Calculated properties

Compound, Space group, System, Functional, Result
Sc2CrPt9, P4/mmm, "Mn substituting for Sc, 1 in 4", r2SCAN, lattice parameter a 3.939 Å; length of lattice vector c 11.85 Å; average bond length at the dopant site (12 nearest neighbors) 2.787 Å; ΔV_atom/V_atom -0.868 %
Mo₈Ta₃, "C2/m, no. 12", "(100) slab, t_film = 11.3 Å", r2SCAN, nearest-neighbor distance averaged over all atoms 2.596 Å; vertical distance between the film's topmost and bottommost nuclei 10.54 Å; shortest interatomic distance 2.401 Å